DFT results

According to rev-vdW-DF2, a MgRh4Ge6(001) slab (I-42m) (13.6 Å film) (remark: doubtful: it includes the strain energy of another functional's geometry) has a surface energy of 1.44 J/m2.